| Crystal | Space group | System | Method | Remark | Result |
|---|---|---|---|---|---|
| Ge3Sn | R3m | - | DFT-PBE | - | ΔE_f 0.04 eV atom⁻¹ |
| indium yttrium aluminum nitride (InYAl2N4) | Cm, no. 8 | - | DFT-r2SCAN | - | hole effective mass (harmonic mean over directions) 1.549 m₀ |
| barium vanadium sulfide | P63/mmc, no. 194 | in the BaZrS3 lattice | DFT-PBE | - | electronic DOS in a window of about ±0.2 eV centered on the Fermi energy 0.461 states/eV per atom; spin polarization ratio near the Fermi energy 87.94 %; maximum local spin moment 1.057 μ_B |
| GePb2O6 | C2, no. 5 | - | DFT-PBE | doubtful | hole effective mass (harmonic mean over directions) 2.580 m₀ |